We ran HSE06 ΔSCF on an added P atom (bonded to 4 Si at 2.33 to 2.36 Å; 3.7 Å into the Si from the interface) at P on Si's site with added H (charge +2; 2.7 Å into the Si from the interface) in a stack of SiO$_2$ on (001)-oriented Si (remark: atoms' shifts narrowly missed their lab check; one small model of the interface) and found that its P 2p3/2 BE (vs. Si VBM, calibrated to one measured peak) is 130.52 eV.
We ran harmonic transition-state theory on rev-vdW-DF2 on Hf(NH)F₄* → Hf(NH)F₃* + F* on Hf/N-terminated HfN(100) (remark: this method missed its lab check on barriers) and found that its log₁₀ of the forward rate constant k$_f$ (s⁻¹) at 200 °C is -0.5, its log₁₀ of the forward rate constant k$_f$ (s⁻¹) at 300 °C is 1.9, its log₁₀ of the forward rate constant k$_f$ (s⁻¹) at 400 °C is 3.5 and its log10 of the reverse rate constant in s⁻¹ at 300 °C, per site at unit coverages is 5.9.
We ran rev-vdW-DF2//r2SCAN+rVV10 on the reaction O-Sc(C5H5)2* + O3 → O-Sc(C5H5)(C5H5O3)* (oxidant's insertion; following O-H* + ScCp3 → O-Sc(C5H5)2* + CpH; the grafted Sc is bonded to one O and one OH of the surface) on low-cristobalite SiO$_2$(101) with 4.9 single silanol groups per square nanometre (1.63 nm² cell) (remark: not checked against measurements) and found that its E$_{ads}$ before reaction (negative = bound) is -0.66 eV, its reaction energy relative to the separated reactants is -1.04 eV and its reaction energy for the lowest-energy site found, from separated reactants to product is -1.15 eV.
We ran LAK on r2SCAN geometries on an H atom (neighbours In at 1.79 Å (which has 5 O), Ga at 1.97 Å (4 O), Zn at 2.00 Å (4 O); nearest O at 2.16 and 2.42 Å) at interstitial H (charge -1; as H on metal; nearest metals In at 1.8 Å, Ga at 2.0 Å, Zn at 2.0 Å, Ga at 2.8 Å and Ga at 3.1 Å) in amorphous mixed oxide of indium, gallium and zinc in the atomic proportions 3:2:1 (remark: such values missed their lab check, which had only other elements; a learned potential made the glass; usually not the lowest form at this charge) and found that its electric quadrupole coupling constant C_Q of the ²H nucleus is 0.054 MHz and its EFG tensor asymmetry is 0.54.